Computed values

[r2SCAN+rVV10] (101) surface of α-cristobalite SiO2 with 4.9 Q³ silanols/nm², band of the O-H stretch of OH bonded to Hf (the highest in wavenumber of 3 such; one mode per cell) at the reacting site before the step Hf-O-H* + GaMe3 → Hf-O-GaMe2* + CH4 (earlier: HfCl4 binds at O-H and loses Cl as HCl, then H2O replaces the grafted group's Cl with OH, releasing HCl (three times)), 1.6 nm² cell (remark: such values missed their lab check in r2SCAN+rVV10): harmonic frequency = 3928 cm⁻¹, anharmonic frequency (Morse estimate) = 3743 cm⁻¹, harmonic freq. (deuterated, H → D) = 2864 cm⁻¹
[rev-vdW-DF2] clean (0001) surface of ruthenium, band of the rock of CH3 bonded to C (mixed with the O-C stretch of CH bonded to two C and O; the 2nd highest in wavenumber of 4 such; one mode per cell) at the reacting site after the step AlMe2(OiPr) → AlMe(OiPr)* + Me*, 1.0 nm² cell (remark: such values missed their lab check in r2SCAN+rVV10; the product may have lower forms): harmonic frequency = 1084 cm⁻¹
[rev-vdW-DF2] amorphous Si3N4 surface carrying 4.3 × 10¹⁴ NH2/cm² and 4.3 × 10¹⁴ NH/cm², band of the symmetric N-H stretch of hydrogen-bonded NH2 bonded to Si (mixed with the antisymmetric N-H stretch of weakly hydrogen-bonded NH2 bonded to Si; one mode per cell) at the reacting site before the step N-H* + SiMe3(NMe2) → N-SiMe3* + HNMe2, 1.2 nm² cell (remark: such values missed their lab check in r2SCAN+rVV10; one small patch, and a learned potential made the glass): harmonic frequency = 3411 cm⁻¹
[RPBE at r2SCAN's lattice] gallium antimonide (GaSb), O_Sb, charge +1, C3v symmetry, local vibrational mode: the 3rd highest of 3, in a phonon gap (remark: its lab check passed, but had no case like this): harmonic vibrational frequency (64-site supercell, single k-point) = 172 cm⁻¹
[rev-vdW-DF2] amorphous InGaZnO4 surface model (OH coverage = 6.9 nm⁻²), band of the antisymmetric C-H stretch of CH3 bonded to Al (4 modes per cell) at the reacting site after the step O-H* + AlMe3 → O-AlMe2* + CH4, 1.2 nm² cell (remark: such values missed their lab check in r2SCAN+rVV10; one small patch, and a learned potential made the glass; the product may have lower forms): ω_harm (intensity-weighted mean) = 2977 cm⁻¹
[r2SCAN] monoclinic hafnium dioxide, (Si_Hf–W_Hf) defect complex, charge 0, C1 symmetry, local vibrational mode: the highest of 2, mainly a stretch of O-Si (remark: its lab check passed, but had no case like this): harmonic vibrational frequency = 938 cm⁻¹, ω_harm (defect ²⁸Si → ³⁰Si) = 933 cm⁻¹, harmonic wavenumber after ¹⁶O → ¹⁸O isotopic substitution of one oxygen atom 1.65 Å from the defect's silicon = 899 cm⁻¹
[rev-vdW-DF2] clean (110) surface of molybdenum, band of the symmetric Si-C stretch of CH3 bonded to Mo and Si (one mode per cell) at the reacting site before the step F* + SiMe3* → SiMe3F (earlier: SiMe3F dissociates at its bond to F), 1.1 nm² cell (remark: such values missed their lab check in r2SCAN+rVV10): harmonic frequency = 573 cm⁻¹
[rev-vdW-DF2] clean (111) surface of rhodium, band of the rock of CH2 bonded to C and two Rh (one mode per cell) at the reacting site before the step Et* + H* → C2H6 (earlier: C2H6 dissociates at a bond to H), 1.0 nm² cell (remark: such values missed their lab check in r2SCAN+rVV10): harmonic frequency = 551 cm⁻¹
[PBEsol at r2SCAN's lattice] cubic scandium(III) oxide (space group Ia-3), (Mg_Sc–N_O) defect complex, charge +3, C1 symmetry, local vibrational mode: the 2nd highest of 2, an asymmetric O-N-O stretch (remark: its lab check passed, but had no case like this): harmonic vibrational frequency = 923 cm⁻¹
[PBEsol at r2SCAN's lattice] wurtzite GaN (space group P63mc), Na on Ga's site, charge +1, C3v symmetry, local vibrational mode: the 3rd highest of 3, mostly of atoms other than the defect's Na, in a phonon gap (remark: its lab check passed, but had no case like this; the ground state's spin is unsure): harmonic vibrational frequency = 440 cm⁻¹
[rev-vdW-DF2] AlN(10-10), with one OH on each top Al and one H on each top N, band of the C-H stretch of CH3 bonded to N (mixed with the antisymmetric C-H stretch of CH3 bonded to N; the 2nd highest in wavenumber of 3 such; one mode per cell) at the reacting site after the step O-H* + Hf(NMe2)4 → O-Hf(NMe2)3* + HNMe2, 0.9 nm² cell (remark: the product may have lower forms): harmonic frequency = 2869 cm⁻¹
[r2SCAN] wurtzite ZnO (space group P63mc), S on O's site next to a vacancy of O, charge 0, Cs symmetry, local vibrational mode: the 2nd highest of 3, in a phonon gap (remark: its lab check passed, but had no case like this): harmonic vibrational frequency = 346 cm⁻¹, harmonic frequency with ³⁴S substituted for the defect's ³²S = 339 cm⁻¹
[r2SCAN] α-quartz germanium oxide, Si_Ge, charge 0, C2 symmetry, local vibrational mode: the 5th highest of 10, in a phonon gap (remark: its lab check passed, but had no case like this): harmonic vibrational frequency = 673 cm⁻¹, ω_harm (defect ²⁸Si → ³⁰Si) = 665 cm⁻¹
[RPBE] 2H-WS2 (space group P63/mmc), C on S's site next to Mo on W's site, 2H polytype, at the measured lattice, charge 0, Cs symmetry, local vibrational mode: the 3rd highest of 5, mainly a stretch of Mo-C: harmonic vibrational frequency = 615 cm⁻¹
[r2SCAN+rVV10] hydroxylated α-Al2O3(0001), with 15.3 bridging OH per nm², band of the O-H stretch of hydrogen-bonded OH bonded to two Al and Hf (2 modes per cell) at the reacting site after the step O-H* + HfBr4 → O-HfBr3* + HBr, 1.4 nm² cell (remark: such values missed their lab check in r2SCAN+rVV10; the product may have lower forms): ω_harm (intensity-weighted mean) = 3369 cm⁻¹, harmonic freq. (deuterated, H → D) = 2453 cm⁻¹
[r2SCAN] indium(III) phosphide (InP), (Mg_In–P_In) defect complex, charge 0, C1 symmetry, local vibrational mode: the 4th highest of 12 found about its light atoms (remark: further local modes may be missing; may lie within the host's longitudinal optical band): harmonic vibrational frequency = 353 cm⁻¹, harmonic vibrational wavenumber after ²⁴Mg → ²⁶Mg substitution of the defect Mg atom = 351 cm⁻¹
[PBEsol at r2SCAN's lattice] zinc-blende silicon carbide, (B_Si–V_C) defect complex, 3C polytype, charge +1, C3v symmetry, local vibrational mode: the only one, mostly of atoms other than the defect's B, 2-fold degenerate, in a phonon gap (remark: its lab check passed, but had no case like this): harmonic vibrational frequency = 687 cm⁻¹
[RPBE at r2SCAN's lattice] gallium(III) arsenide (GaAs), (B_Ga–H_i) defect complex, charge -1, C3v symmetry, local vibrational mode: the highest of 4, mainly a stretch of B-H: harmonic vibrational frequency (64-site supercell, single k-point) = 2393 cm⁻¹
[r2SCAN+rVV10] clean (111) surface of aluminum, loss peak (mostly the symmetric C-H stretch of CH3 bonded to N) in the infrared difference spectrum (after less before, reacting groups only, field normal to the surface, 20 cm-1 line width) of the step SiMe3* → SiMe2* + Me* (earlier: SiMe3(NMe2) dissociates at its bond to NMe2), 1.1 nm² cell (remark: such values missed their lab check in r2SCAN+rVV10; the product may have lower forms): harmonic frequency = 2962 cm⁻¹
[r2SCAN+rVV10] (2×1)-reconstructed Ge(100) surface with each dimer capped by one SH and one H and all SH on the same side of the row, band of the Ge-H stretch of GeH bonded to three Ge (one mode per cell) at the reacting site after the step S-H* + MoO2Cl2 → S-MoO2Cl* + HCl, 1.3 nm² cell (remark: the product may have lower forms): harmonic frequency = 2079 cm⁻¹, anharmonic frequency (Morse estimate) = 1998 cm⁻¹, harmonic freq. (deuterated, H → D) = 1480 cm⁻¹
[rev-vdW-DF2] otherwise clean Si0.25Ge0.75(001)-2×1, band of the bend of SiH bonded to two Ge and Si (the higher in wavenumber of 2 such; one mode per cell) at the reacting site before the step Cl* + H* → HCl(g) (at neighbouring atoms of two dimers in one row (Si-Cl and Si-H)), 2.5 nm² cell: harmonic frequency = 579 cm⁻¹
[r2SCAN] 2H-WSe2 (space group P63/mmc), Cl on Se's site next to N on Se's site, 2H polytype, at the measured lattice, charge 0, C3v symmetry, local vibrational mode: the 2nd highest of 3: harmonic vibrational frequency = 576 cm⁻¹, harmonic vibrational frequency with the defect's ¹⁴N replaced by ¹⁵N = 558 cm⁻¹, harmonic wavenumber with ³⁷Cl in place of ³⁵Cl at the defect's Cl = 575 cm⁻¹
[r2SCAN+rVV10] bare Ir(111), band of the Ir-H stretch of IrH bonded to 9 Ir (one mode per cell) at the reacting site before the step Br* + H* → HBr (earlier: HBr dissociates at a bond to H), 1.0 nm² cell (remark: such values missed their lab check in r2SCAN+rVV10): harmonic frequency = 2190 cm⁻¹, anharmonic frequency (Morse estimate) = 2106 cm⁻¹, harmonic freq. (deuterated, H → D) = 1553 cm⁻¹
[RPBE at r2SCAN's lattice] cubic yttrium(III) oxide (space group Ia-3), (N_O–Si_Y) defect complex, charge +1, C1 symmetry, local vibrational mode: the 2nd highest of 5 (remark: its lab check passed, but had no case like this): harmonic vibrational frequency = 741 cm⁻¹